Within r2SCAN+rVV10, an unsupported 6-cation-layer (011) slab cleaved from ferroelectric o-Hf0.5Zr0.5O2 (Pca21) (polar axis along c, alternating Hf and Zr planes, clean surfaces) (remark: not checked against measurements; includes the effect of the field from its faces' net charge; it may have no barrier to the lower form; only metastable) is found to have a surface excess energy per unit area relative to the parent crystal, averaged over both sides of 2.112 J/m2, an energy difference E − Em (m: bulk monoclinic P21/c phase) of 862.1 meV per cation and a ΔE above the lowest-energy configuration found for the same film of 198 meV per cation.